First-principles data

Calculations on EtSH adsorbed on dried amorphous SiO2, with strained, exposed Si and 1.4 free OH per nm² (coverage 0.69 per nm², reacted: split into C2H5S (on Si) and H (on O), 1 S-H bond opened) with RPBE-D3//r2SCAN+rVV10 (remark: the same calculation in r2SCAN+rVV10 missed its lab check; one small patch, and a learned potential made the glass; the surface is metastable, as it has a lower form; other products may be lower) yield an E_ads for reactive adsorption from the gas phase (negative if exothermic) of -1.08 eV.

Calculations on an In atom (bonded to 6 O; 3.61 Å from the defect) at interstitial H (charge +1; as a hydroxyl; nearest metals In at 2.6 Å, Zn at 2.6 Å, In at 2.7 Å, In at 3.1 Å and In at 3.2 Å) in amorphous In-Zn oxide (In:Zn = 2:1) with r2SCAN (remark: not checked against measurements; a learned potential made the glass; includes a lasting rearrangement of the glass; without the cell's charged background, about 0.2 eV higher per unit of positive charge; with the core hole its sign may differ) yield a ΔEB(In 1s, initial state) with respect to the pristine-film In average of 0.44 eV and a change in the atom's initial-state In 1s binding energy on introducing the defect of 0.05 eV.

Calculations on an In atom (with a share of the trapped electrons; neighbours O at 2.10, 2.16 and 2.25 Å; nearest metal In at 2.81 Å; 2.71 Å from the defect) at interstitial H (charge -1; as a hydroxyl; nearest metals Zn at 2.4 Å, Zn at 2.5 Å, In at 2.7 Å, In at 2.8 Å and Ga at 3.2 Å) in amorphous InGaZnO4 generated with a cooling rate of 270 K/ps with r2SCAN (remark: such values missed their lab check, which had only other elements; a learned potential made the glass; metals trap two of the electrons, and in HSE06 such forms are almost never as stable as charge +1) yield a ¹¹⁵In quadrupole coupling C_Q (eQV_zz/h) of -370 MHz and an electric field gradient asymmetry parameter of 0.62.

With rev-vdW-DF2, we obtain for CH3(a) → CH2(a) + H(a) on NiAl(110)-Al/Ni a stretched C-H bond length in the TS geometry (bond breaking) of 1.88 angstrom, a transition-state imaginary-mode wavenumber with immobile slab atoms, sign dropped of 677 cm⁻¹, a net Bader charge on the adsorbate in the activated complex of -0.82 e and an E_ZPE(TS) − E_ZPE(IS) of -0.15 eV.